Compound & Space group & System & Method & Remark & Result \\
\hline
NiAs-type SnCu & - & neutral Sn$_{\mathrm{Cu}}$, Cu-rich limit, 32-atom supercell & PET-OMat-S (machine-learned potential) & - & defect formation energy 0.8 eV \\
trigonal Ge$_{6}$S$_{3}$Se$_{2}$Te & P3m1, No. 156 & - & PET-OMat-S (machine-learned potential) & - & elastic tensor component C$_{44}$ 28.62 GPa; Poisson's ratio from the Hill-averaged bulk and shear moduli 0.251 \\
ZrSSe & P-6m2 & Sb substituting for Se, 1 in 8 & DFT-LDA & doubtful: it includes the strain energy of another functional's geometry & substitutional energy 1.8 eV \\
tetragonal CoRhAl$_{2}$(110) surface & P4/mmm, No. 123 & thickness t = 4.2 Å & GGA-PBE & - & mean nearest-neighbour (NN) spacing 2.473 Å; vertical distance between the film's topmost and bottommost nuclei 2.270 Å; closest atom–atom distance 2.450 Å \\
trigonal SiGe(11$\bar{2}$0) surface & P3m1, No. 156 & H-passivated thin film, t = 5.9 Å & HSE06@PBE & - & electron affinity 3.0 eV \\
tetragonal Mg$_{2}$CdZnO$_{4}$ & P4/mmm, No. 123 & neutral Cd$_{\mathrm{Mg}}$, supercell of 32 atoms & HSEsol & - & calculated widest gap in the density of states around E$_{F}$ 1.622 eV; calculated energy gap between occupied and unoccupied states 1.622 eV \\
epsilon-indium(II) selenide & - & Bi$_{\mathrm{Se}}$ (site 2 of 2), 1-in-16 replacement & rVV10 & doubtful & net spin magnetisation per cell 0.001 μB; largest on-site spin moment 0.000 μB \\
Cd2SnO4 & Pbam & (010) surface, 10.0 Å film & PBE+D3(BJ) & - & electron affinity 5.2 eV \\